Computed values

Cd1 F8 Li2 Np1 in I4̄, tetragonal | r²SCAN+U | formation enthalpy -3.35 eV per atom
Ti5Ga3S in P63/mcm | r2SCAN | formation enthalpy -0.76 eV per atom
As1 Bi1 Sr1 in P2₁/m, monoclinic | r²SCAN+rVV10 | formation enthalpy -0.83 eV per atom
F4 Ge1 Ni1 in Pmn2₁, orthorhombic | r²SCAN+U | formation enthalpy -2.10 eV per atom
N1 Na1 Tl1 in C2/m, monoclinic | r2SCAN | formation enthalpy -0.09 eV per atom
As1 Cs1 F4 in P2₁, monoclinic | r2SCAN | formation enthalpy -2.58 eV per atom
Eu1 Ge2 O5 in C2/c, monoclinic | r2SCAN | formation enthalpy -2.23 eV per atom
YbPdF4 in I4/mcm | r2SCAN | formation enthalpy -2.97 eV per atom
Bi1 Cl4 I1 in C2/c, monoclinic | r²SCAN+rVV10 | formation enthalpy -0.85 eV per atom
ZrNi2Ga4 in Pnma | r2SCAN | formation enthalpy -0.51 eV per atom
NbFe4Ni15 in P4/mmm | r2SCAN | formation enthalpy -0.14 eV per atom
In1 Sn1 Ti4 in C2/m, monoclinic | r2SCAN | formation enthalpy -0.28 eV per atom